r2SCAN predicts that MoCr3O6 (R3) (temperature: 300) (remark: without scattering by spins) has a κ_L along the highest-κ direction at 300 K (r2SCAN, BTE) of 30.56 W m-1 K-1, a direction-averaged phonon thermal conductivity of the isotopically pure crystal at 300 K from the Boltzmann transport equation with r2SCAN of 27.04 W m-1 K-1, a κ_ph,a (300 K, r2SCAN BTE) of 24.04 W m-1 K-1, a lattice thermal conductivity along the b axis at 300 K (BTE, r2SCAN) of 24.04 W m-1 K-1 and a phonon thermal conductivity along the c axis at 300 K from r2SCAN Boltzmann transport calculations of 30.56 W m-1 K-1.
r2SCAN gives CuAuWTe4 (P-42c) (temperature: 300) a κ_L along the highest-κ direction at 300 K (r2SCAN, BTE) of 2.18 W m-1 K-1, a direction-averaged phonon thermal conductivity of the isotopically pure crystal at 300 K from the Boltzmann transport equation with r2SCAN of 1.66 W m-1 K-1, a 4ph scattering rate Γ_4ph normalised by the total rate for heat-carrying modes at 300 K (BTE with r2SCAN force constants) of 9.5 %, a phonon mean free path at which the normalized cumulative κ_L reaches 0.5 (BTE with r2SCAN, T = 300 K) of 43.2 nm, a κ_ph,a (300 K, r2SCAN BTE) of 1.38 W m-1 K-1 and a lattice thermal conductivity along the b axis at 300 K (BTE, r2SCAN) of 1.38 W m-1 K-1.